First-principles data

Calculations on the reaction Si-H* + GeCl4 → Si-Cl* + GeHCl3 on Si0.5Ge0.5(100)-(2×1), with one H on each dimer atom (1.22 nm² cell) with HSE06-D3(BJ)//r2SCAN+rVV10 (remark: not checked against measurements; one random arrangement of the alloy) yield an energy of the adsorbed products relative to the separated reactants of -0.86 eV, a reaction energy including product desorption, relative to the separated reactants of -0.46 eV and a desorption energy E_des of the gas-phase product of 0.40 eV. Calculations on (dimethylamino)dimethyl(3,3,3-trifluoropropyl)silane adsorbed on amorphous HfO2 with 6.7 OH per nm² (1.19 nm² cell) with r2SCAN+rVV10 (remark: one patch of a glass that a learned potential made) yield a nearest-neighbor distance from the molecule's N to surface Hf of 2.68 Å, a largest Si-N bond stretch on adsorption of 4 % and a sum of the Bader net atomic charges over the adsorbed molecule of 0.00 e. With transition-state theory on optB88-vdW//r2SCAN+rVV10, we obtain for the reaction MoO2Cl2 → MoO2Cl2 (which only trades Cl with the surface, and is left with no bond to it) on Cu(100), with half a layer of Cl in fourfold hollows (c(2×2)) (1.01 nm² cell, gas at 10 Pa) (remark: r2SCAN+rVV10 missed its lab check on sticking probabilities; a higher saddle may lie on the way; a product has no bond to the surface, and might desorb; the product can fall back, so it assumes a further step that takes 1 s; the saddle may be that of another motion) a log10 of the net rate per site in s⁻¹ at 150 °C, ignoring competing reactions of -7.6, a log10 of the net rate per site in s⁻¹ at 250 °C, ignoring competing reactions of -8.6, a log10 of the net rate per site in s⁻¹ at 350 °C, ignoring competing reactions of -9.2 and a log10 of the net rate per site in s⁻¹ at 450 °C, ignoring competing reactions of -9.6. With transition-state theory on ωB97M-V//r2SCAN+rVV10, we obtain for the reaction Ru(tmm)(CO)3 → Ru(tmm)(CO)2* + CO (Ru(tmm)(CO)3 = tricarbonyl(trimethylenemethane)ruthenium) at a full inhibitor layer of phenylphosphonic acid (bound by PhPO3H2 + OH* → PC6H6O3* + H2O; 3.4 per nm²), less one molecule per cell, on amorphous SiO₂ with 4.1 OH/nm² (1.45 nm² supercell, gas pressure 10 Pa) (remark: not checked against measurements; a higher saddle may lie on the way; an upper limit; from a constrained structure, not a true saddle; one patch of a glass that a learned potential made; the constraint may raise the top; the slab has a lower form; with estimated vibrations) a log10(k/s⁻¹) from the adsorbed state at 250 °C of -15.2. Calculations on the reaction CoCp2 → C10H9Co* + H* (by C-H scission; CoCp2 = bis(cyclopentadienyl)cobalt) at a full inhibitor layer of bis(dimethylamino)dimethylsilane (bound by SiMe2(NMe2)2 → SiC6H17N2* + ½ H2; 1.9 per nm²), less one molecule per cell, on Ru(0001) (clean surface) (1.57 nm² supercell, gas pressure 10 Pa) with transition-state theory on rev-vdW-DF2//r2SCAN+rVV10 (remark: not checked against measurements; assumes that the H is carried off; with estimated vibrations) yield a log10 of the net rate per site in s⁻¹ at 150 °C, ignoring competing reactions of 4.3, a log10 of the net rate per site in s⁻¹ at 250 °C, ignoring competing reactions of 4.2 and a log10 of the net rate per site in s⁻¹ at 350 °C, ignoring competing reactions of 4.2. With transition-state theory on rev-vdW-DF2//r2SCAN+rVV10, we obtain for H2 adsorbed on a full inhibitor layer of aniline (bound by aniline → C6H6N* + ½ H2; 2.7 per nm²) on W(110) (clean surface) (supercell area of 1.48 nm²) (remark: r2SCAN+rVV10 missed its lab check on layers' densities and losses) a log10[k_des,mol (s⁻¹)] at 150 °C of 12.8, a log10[k_des,mol (s⁻¹)] at 250 °C of 12.8, a log10[k_des,mol (s⁻¹)] at 350 °C of 12.7 and a log10[k_des,mol (s⁻¹)] at 450 °C of 12.7. Calculations on the reaction [C4H9S]* + ZnEt2 → Et* + [C4H9S]ZnEt (ZnEt2 = diethylzinc) at a full inhibitor layer of butanethiol (bound by BuSH → C4H9S* + ½ H2; 5.6 per nm²) on pristine TiN(100) (supercell area of 1.78 nm²) with rev-vdW-DF2//r2SCAN+rVV10 (remark: not checked against measurements; from a constrained structure, not a true saddle; the products lie above the transition state; the reference layer relaxed to a lower form; the top may be a constrained point on the way into the layer) yield a transition-state energy relative to the separated reactants of 1.68 eV. With rev-vdW-DF2//r2SCAN+rVV10, we obtain for the reaction Si-H* + MoO2Cl2 → Si-MoO2Cl* + HCl on Si(110):H with one Si–H bond per top-layer atom (supercell area of 1.25 nm²) (remark: r2SCAN+rVV10 missed its lab check on barriers; a higher saddle may lie on the way; a spin crossing wasn't calculated; an unconfirmed saddle) an activation barrier from the adsorbed state of 1.68 eV and a transition-state energy relative to the separated reactants of 1.36 eV. Calculations on the reaction O-H* + Hf(MeCp)2Me2 → O-Hf(MeCp)Me2* + MeCpH (Hf(MeCp)2Me2 = dimethylbis(methylcyclopentadienyl)hafnium) on model native oxide of Mo: a-MoO₃, 4.1 OH nm⁻² (1.46 nm² supercell, gas pressure 10 Pa) with transition-state theory on optB88-vdW//r2SCAN+rVV10 (remark: r2SCAN+rVV10 missed its lab check on sticking probabilities; an upper limit; from a constrained structure, not a true saddle; one patch of a glass that a learned potential made; with estimated vibrations) yield a log10(k/s⁻¹) from the adsorbed state at 250 °C of 4.7. With optB88-vdW//r2SCAN+rVV10, we obtain for the reaction [C6H5O3P]H* + MoCl5 → [C6H5O3P]MoCl4* + HCl at a full inhibitor layer of phenylphosphonic acid (bound by PhPO3H2 + OH* → PC6H6O3* + H2O; 3.6 per nm²) on amorphous Al2O3 with 7.2 OH per nm² (1.11 nm² cell) (remark: not checked against measurements; one patch of a glass that a learned potential made; the slab has a lower form) a transition-state energy relative to the separated reactants of 1.05 eV and an activation barrier from the adsorbed state of 2.08 eV. Calculations on the reaction Mo(cht)(CO)3 → Mo(cht)(CO)2* + CO (Mo(cht)(CO)3 = tricarbonyl(cycloheptatriene)molybdenum) on monoclinic ZrO₂(1̄11), hydroxylated (4.5 bridging OH per nm²) (1.33 nm² supercell, gas pressure 10 Pa) with transition-state theory on rev-vdW-DF2//r2SCAN+rVV10 (remark: this method missed its lab check on sticking probabilities; a lower, reacted state exists; includes a rearrangement of the surface; the saddle may be that of another motion; with estimated vibrations) yield a log10 of the net rate per site in s⁻¹ at 150 °C, ignoring competing reactions of -15.6, a log10 of the net rate per site in s⁻¹ at 250 °C, ignoring competing reactions of -13.0, a log10 of the net rate per site in s⁻¹ at 350 °C, ignoring competing reactions of -11.2 and a log10 of the net rate per site in s⁻¹ at 450 °C, ignoring competing reactions of -9.9. Calculations on the reaction CoCp(CO)2 → C7H4CoO2* + H* (by C-H scission; CoCp(CO)2 = dicarbonyl(cyclopentadienyl)cobalt) on Mo(110) (clean surface) (supercell area of 1.12 nm²) with RPBE//r2SCAN+rVV10 (remark: r2SCAN+rVV10 missed its lab check on barriers) yield a transition-state energy relative to the separated reactants of -1.25 eV. With HSE06-D3(BJ)//r2SCAN+rVV10, we obtain for the reaction F* + Hf(OtBu)4 → OtBu* + HfF(OtBu)3 (Hf(OtBu)4 = tetrakis(tert-butoxo)hafnium) on F/NH-terminated amorphous Si₃N₄ (4.3 F nm⁻², 4.3 NH nm⁻²) (supercell area of 1.16 nm²) (remark: r2SCAN+rVV10 missed its lab check on barriers; crowded by its periodic images; its edge-sharing tetrahedra may be unusually reactive; one patch of a glass that a learned potential made; the slab has a lower form) an activation barrier from the adsorbed state of 1.34 eV and a transition-state energy relative to the separated reactants of -0.03 eV. Calculations on the reaction Ru(EtCp)2 → Ru(EtCp)* + EtCp* (Ru(EtCp)2 = bis(ethylcyclopentadienyl)ruthenium) at a full inhibitor layer of butanethiol (bound by BuSH + OH* → C4H9S* + H2O; 5.5 per nm²) on ZnO(0001) (wurtzite, hydroxylated, bridging OH 5.6/nm²) (supercell area of 1.44 nm²) with HSE06-D3(BJ)//r2SCAN+rVV10 (remark: not checked against measurements; from a constrained structure, not a true saddle; the polar slab has an unscreened field) yield a transition-state energy relative to the separated reactants of 9.73 eV, an activation barrier from the adsorbed state of 10.22 eV and a transition-state destabilization by the inhibitor (positive if raised), inhibited minus uninhibited surface at their respective best sites of 9.20 eV. Calculations on the reaction O-H* + Mo(cht)(CO)3 → O-Mo(CO)3(cht·H)* (Mo(cht)(CO)3 = tricarbonyl(cycloheptatriene)molybdenum) on (0001) surface of wurtzite CoO bearing 5.7 bridging OH groups per square nanometre, representing cobalt native oxide (supercell area of 1.40 nm²) with HSE06-D3(BJ)//r2SCAN+rVV10 (remark: not checked against measurements) yield an energy of the adsorbed products relative to the separated reactants of -0.07 eV. Calculations on the reaction MoO2Cl2 → MoOCl2* + O* at a full inhibitor layer of pyridine (bound by pyridine → C5H4N* + ½ H2; 5.2 per nm²) on bare TaN(100), cubic phase, distorted (1.54 nm² supercell, gas pressure 10 Pa) with transition-state theory on rev-vdW-DF2//r2SCAN+rVV10 (remark: not checked against measurements; the adsorbed precursor is ionized, so this holds only at about one per cell; the ideal slab's distortion is peculiar to this cell; the reference layer relaxed to a lower form; with estimated vibrations) yield an activation energy for reaction out of the adsorbed state from the Arrhenius equation at 400 °C of 1.89 eV, a log10(k/s⁻¹) from the adsorbed state at 400 °C of -4.2 and a log10 of the site-normalised forward rate (s⁻¹) at 400 °C, reverse step neglected of -9.9.